Calculated properties

Formula  Symmetry  Method  Remark  Volume [Å³ per atom]
Pd5Ni  P-62m, hexagonal  HSEsol  -  14
FeNi4Zn2Sn  P4/mmm  LDA  not the ground state  12